A Ga atom (neighbours O at 1.88, 1.89, 1.92, 1.98 and 2.08 Å; nearest metal Zn at 2.87 Å) in amorphous InGaZnO$_4$ generated with a cooling rate of 3 K/ps (defect-free, quenched sample 1) was studied in DFT-r2SCAN (remark: not checked against measurements; a learned potential made the glass), where its initial-state Ga 1s binding-energy shift (relative to its element's mean in the defect-free film) equals 0.04 eV.